Calculated properties

orthorhombic Nb₈Ge in Fmmm, neutral Ge_Nb defect (next to 2 Ge and 12 Nb), 36-atom cell
functional: DFT-r2SCAN
average outward displacement of the defect's nearest neighbors: -0.024 angstrom
largest atomic shift in the host crystal: 0.336 angstrom